Within r2SCAN meta-GGA, InAlO3 [R-3] (remark: without LO-TO splitting) is found to have an ω_max(Γ) of 693 cm^-1.
Y2PdO4 [Pbca] was studied in r2SCAN meta-GGA, where its upper limit of the phonon spectrum equals 628 cm^-1, its highest longitudinal-optic mode frequency at the Brillouin zone centre equals 628 cm^-1, its average phonon frequency equals 322 cm^-1, its Debye temperature from the first moment of the phonon density of states equals 619 K, its maximum phonon gap width Δω_max equals 0 cm^-1 and its zero-point energy (ZPE) equals 60.0 meV per atom.
Within r2SCAN meta-GGA, Ca3GeO [Pnma] is found to have an average longitudinal optical (LO) phonon energy of 30 meV.
Within HSE06 + SOC, Mg3Zr2TiN6 [C2/m] is found to have an undoped Seebeck coefficient at 900 K in the density-of-states scattering model of -671 uV/K.
ordered In0.125Ga0.875N [Cm] was studied in r2SCAN meta-GGA, where its valence band edge slope dE_v/dT at 300 K with fixed lattice parameters equals 0.13 meV/K, its zero-point renormalization of the valence band maximum at fixed lattice parameters equals 100 meV and its VB edge energy shift ΔEv at 300 K excluding lattice expansion equals 123 meV.
Bi3CoO7 [Ama2] was studied in r2SCAN+U, where its static dielectric constant κ equals 25.5.
Within r2SCAN meta-GGA, Lu2CdS4 [Fd-3m] (at a temperature of 600 K) is found to have a κ_lat of 3.3 W/(m·K), a κL (isotopically pure) of 3.4 W/(m·K), a polycrystalline lattice thermal conductivity (100 nm grain size) of 1.8 W/(m·K), a phonon thermal diffusivity Dph of 2.0 mm²/s, a constant-volume heat capacity of 1.68 MJ/(m³ K) and a heat-capacity-weighted anharmonic phonon linewidth as a percentage of frequency of 3.5.
Within r2SCAN + SOC, chalcopyrite CdSnAs2 [I-42d] (remark: The undoped crystal's own electrons and holes change the coefficient by 10 μV/K or more up to 10¹⁹ per cm³ at 300 K, up to 10¹⁹ at 600 K and up to 10²⁰ at 900 K, and the second set's often at heavier doping and lower temperature too. Those values, of which some even have their sign reversed, hang on the gap, and on giving electrons and holes the same relaxation time. r2SCAN usually makes a gap too narrow. HSE06 gives these bands a gap of 0.25 eV) is found to have a 300 K conductivity-to-relaxation-time ratio (undoped) of 0.34 ×10¹⁸ per Ω m s, a 600 K conductivity-to-relaxation-time ratio (undoped) of 1.0 ×10¹⁸ per Ω m s and a 900 K conductivity-to-relaxation-time ratio (undoped) of 2.0 ×10¹⁸ per Ω m s.
Electrons in BiIn3S4 [Cc] was studied in HSE06 + SOC, where its Seebeck coefficient α for a doping density of 1e+18/cm³ at 600 K equals -428 uV/K, its Seebeck coefficient α for a doping density of 1e+19/cm³ at 600 K equals -235 uV/K and its Seebeck coefficient α for a doping density of 1e+20/cm³ at 600 K equals -85 uV/K.
Y2HfN3 [P-3m1] was studied in r2SCAN meta-GGA, where its TCR at 300 K equals 0.47 % per K, its resistivity ρ at T = 77 K equals 1.1 μΩ·cm, its ρ_wire (8 nm, 300 K, best of three axes) equals 33 μΩ·cm, its electronic mean free path λ at T = 300 K weighted by contribution to the current equals 11 nm, its Drude scattering time τ at 300 K equals 12 fs and its electronic thermal conductivity κe at 300 K estimated using the Wiedemann-Franz law equals 47 W/(m·K).
Y2MnF8 [C2/m] (at a temperature of 300 K) was studied in r2SCAN+U, where its lattice thermal conductivity (κl) along [100] equals 2.1 W/(m·K), its b-direction phonon thermal conductivity kph equals 3.9 W/(m·K) and its lattice thermal conductivity along [001] equals 2.6 W/(m·K).
ordered Mg0.2Zn0.8S [P3m1] (at a temperature of 600 K) was studied in r2SCAN meta-GGA, where its κ_lat equals 8.5 W/(m·K), its κL (isotopically pure) equals 8.7 W/(m·K), its polycrystalline lattice thermal conductivity (100 nm grain size) equals 4.5 W/(m·K), its phonon thermal diffusivity Dph equals 4.3 mm²/s, its constant-volume heat capacity equals 1.99 MJ/(m³ K) and its heat-capacity-weighted anharmonic phonon linewidth as a percentage of frequency equals 3.8.